Simulation summary

H2O adsorbed on Ru(0001) precovered with 1.3 dmpd per nm², 1.59 nm² cell, dmpd: 2,4-dimethylpentadienyl by optB88-vdW//rev-vdW-DF2 (remark: the same calculation in rev-vdW-DF2 missed its lab check on clean surfaces; the clean surface's cell may differ in width) => change in adsorption energy from the clean surface (positive if weaker) 0.08 eV
the aqueous oxidation of the Si-Si bond of SiH(OH)-SiH2 in the ring SiH(OH)(SiH2)5 (a cluster model of amorphous silicon) by H2O2, 3 further explicit waters, etchant at 1 mol/L, multistep oxidation by r2SCAN-D4/SMD//B3LYP-D4 (remark: this method missed its lab check; the change with temperature is unreliable) => log10 of the Eyring rate per bond in s⁻¹ (80 °C, 1 mol/L of etchant) 0.9
Ge(100)-(2×1):Cl (one Cl per dimer atom) with 18.8 O per nm² adsorbed, 1.28 nm² cell by r2SCAN+rVV10 (remark: a rebuilt layer, which a real surface needn't reach; this method missed its lab check on level shifts) => highest occupied level of the slab's upper half (relative to vacuum) -6.18 eV, lowest unoccupied level of the slab's upper half (relative to vacuum) -4.64 eV
Ruddlesden–Popper (RP) compound Sr₅Sn₄O₁₃, stress-free, space group Cmc21, the ideal Ruddlesden-Popper cell's axes a ≤ b, single domain at 0 K and fixed strain by r2SCAN+rVV10 with PBEsol's Born charges and ε∞ (remark: not checked against measurements) => permittivity between fields of ±1 MV/cm (along b) 16.8, polarization induced by 1 MV/cm (along b, in the stiffer sense) 1.39 μC/cm², energy density stored at 1 MV/cm (along b, in the stiffer sense) 0.69 J/cm³, polarization induced by 1 MV/cm (along b, in the softer sense) 1.40 μC/cm², energy density stored at 1 MV/cm (along b, in the softer sense) 0.70 J/cm³